{"compound": "MoAl12", "space_group": "Im-3, #204", "method": "DFT (r2SCAN)", "reflectance (450 nm) [%]": 71, "reflectance (550 nm) [%]": 69, "reflectance (633 nm) [%]": 71, "reflectance (650 nm) [%]": 71}
{"compound": "C8H16N4O5", "space_group": "P21", "method": "r2SCAN+rVV10", "mean electron mass [electron masses]": 14.00}
{"compound": "PbIrCl6", "space_group": "P-1, #2", "method": "hybrid DFT (HSE06)", "calculated band gap [eV]": 1.07}
{"compound": "BaCa4Ge3", "space_group": "P4/mmm, #123", "method": "DFT (r2SCAN)", "volume [Å³ per atom]": 30.7}